tetragonal Al3Ru2Ca in P4/mmm by PET-OMAD-S (machine-learned potential) → elastic constant C44 74.77 GPa, Poisson's ratio (Hill average) 0.227, longitudinal speed of sound in a polycrystal 6.032 km/s, transverse speed of sound in a polycrystal 3.584 km/s, elastic Debye temperature 467.9 K
wurtzite InAs in P63mc by DFT (PBEsol) → elastic constant C44 21.40 GPa, Poisson's ratio (Hill average) 0.298, Vickers hardness (empirical estimate) 3.903 GPa, longitudinal speed of sound in a polycrystal 4.013 km/s, transverse speed of sound in a polycrystal 2.153 km/s, elastic Debye temperature 235.0 K; vs experimental value: InAs (F-43m): Poisson's ratio = 0.28 (polycrystal), microindentation hardness = 380 kgf/mm², or 3.73 GPa, longitudinal speed of sound = 4.2 km/s, transverse speed of sound = 2.35 km/s; InAs (sphalerite, F-43m): Debye temperature = 249 K (0 K)
hexagonal Sc2SbS in P-6m2 by PET-MAD-S 1.6 (machine-learned potential) → elastic constant C44 64.24 GPa, Poisson's ratio (Hill average) 0.245, longitudinal speed of sound in a polycrystal 5.567 km/s, transverse speed of sound in a polycrystal 3.236 km/s, elastic Debye temperature 382.3 K
trigonal La2N in P-3m1 by SevenNet-l3i5 (machine-learned potential) (remark: doubtful: it relaxed to a cell whose proportions differ from the given one's by over 8%) → elastic constant C44 7.79 GPa, Poisson's ratio (Hill average) 0.407